Crystal, Symmetry, System, Method, Result, experiment
NaAl(PO4)F, C2/c, -, DFT (r2SCAN), theoretical density 3.33 g cm⁻³; E_compound − E_competing phases -23 meV per atom; cohesive energy 5.47 eV/atom, "density = 3.29 g/cm³ (lacroixite, monoclinic)"
InNa5O4, "Pmmn, #59", metal: Na, DFT (r2SCAN), reduction limit V_red (vs. Na) 0.33 V; Na capacity of the first reduction step 182 mAh/g; oxidative decomposition voltage relative to sodium metal 1.68 V; gravimetric capacity from sodium released in the initial oxidation step 182 mAh/g, -
cobalt chloride, "P42/nmc, #137", -, r2SCAN+rVV10, theoretical density 3.11 g cm⁻³; E_compound − E_competing phases 50 meV per atom; cohesive energy 3.56 eV/atom, "CoCl2 (R-3m): density = 3.37 g/cm³ (298 K), cohesive energy = 3.42 eV per atom (heats of formation)"
RbLiSiF6, P-31c, -, hybrid DFT (HSE06), calculated Eg (direct) 9.40 eV, -
MnSnO4, Cmmm, -, r2SCAN+U, net spin moment 0.0 μ_B/atom, -
CsFePdF6, Imma, -, DFT (r2SCAN), mean atomic volume 17 Å³/atom, -
Mo2BaO4, "C2/m, #12", -, r2SCAN+U, theoretical density 5.99 g cm⁻³, -
AgTlF4, "I-4m2, #119", -, r2SCAN+rVV10, heat of formation -1.7 eV/atom, -